With RPBE ΔSCF on r2SCAN+rVV10 geometries, we obtain for a surface Co atom (bonded to 9 Co, and to Cl of the adsorbate; 0.1 Å above the adsorbate-free surface's top heavy atom; one of 5 alike) beside the adsorbed product of the step TiCl4 → TiCl3* + Cl* on bare Co(0001) (coverage 1.19 per nm²) (remark: its lab check passed, but had no case like this; its calibration, in a metal, may not carry over; the product may have lower forms; about the mean of a spin-split line) a BE(Co 2p3/2) relative to the Fermi edge with single-line experimental calibration of 778.09 eV. With PBEsol ΔSCF on r2SCAN+rVV10 geometries, we obtain for a surface Co atom (bonded to H and 7 Si, and to C of the adsorbate; 0.4 Å below the adsorbate-free surface's top heavy atom) beside intact adsorbed NiCp2 on Si-terminated bare CoSi₂(111) surface (outermost trilayer Si-Co-Si) (at a coverage of 0.91/nm²) (remark: its lab check passed, but had no case like this; partly dissociated, with a bond stretched by over 18%; its calibration, in a metal, may not carry over) a BE(Co 2p3/2) relative to the Fermi edge with single-line experimental calibration of 778.51 eV. Calculations on a Co atom (bonded to 5 C and Co, and to Al of the surface) of intact adsorbed dicobalt hexacarbonyl tert-butylacetylene on bare α-Al2O3(0001) (coverage 0.73 per nm²) with PBEsol ΔSCF on r2SCAN+rVV10 geometries (remark: its lab check passed, but had no case like this; its calibration, in a metal, may not carry over; a bond of the surface opens; less sure, as electrons probably drifted into a level that the hole pulls down; less sure for a transition metal in a compound) yield a Co 2p3/2 binding energy (referenced to the vacuum level of the adsorbate-free surface, calibrated to one measured line) of 786.77 eV. Calculations on a Co atom (in C6H5CoO; bonded to 6 C, and to 4 Cu of the surface) of the adsorbed product of the step CoCp(CO)2 → Co(C5H5)(CO)* + CO* on pristine Cu(100) (at a coverage of 0.99/nm²) with RPBE ΔSCF on r2SCAN+rVV10 geometries (remark: its lab check passed, but had no case like this; its calibration, in a metal, may not carry over; the product may have lower forms; less sure for a transition metal in a compound) yield a BE(Co 2p3/2) relative to the Fermi edge with single-line experimental calibration of 778.72 eV.